Within RPBE//rev-vdW-DF2, N2H4 adsorbed on Mo(110) precovered with 1.1 PhMe per nm² (A = 1.75 nm²) (remark: the same calculation in rev-vdW-DF2 missed its lab check on clean surfaces) is found to have an adsorption energy ΔE_ads (exothermic negative) of -0.71 eV.

WCl₅ adsorbate on Si(111) with a complete Si–Cl termination layer (molecular adsorption, coverage 0.87 nm⁻²) was studied in ωB97M-V//r2SCAN+rVV10 (remark: not checked against measurements), where its adsorbate binding energy E_b (more negative = stronger binding) equals -0.42 eV.

aniline adsorbed on GaAs(100)-(2×2), ending in As-S pairs (coverage 0.78 per nm², intact) was studied in HSE06-D3//r2SCAN+rVV10 (remark: not checked against measurements), where its adsorbate binding energy E_b (more negative = stronger binding) equals -0.82 eV.

Within optB88-vdW//rev-vdW-DF2, HCOOH adsorbed on Ir(211) precovered with 12.8 F per nm² (1.09 nm² cell) (remark: the same calculation in rev-vdW-DF2 missed its lab check on clean surfaces) is found to have an adsorption energy ΔE_ads (exothermic negative) of -1.18 eV and an adsorption energy difference from the bare surface (positive if weaker) of -0.06 eV.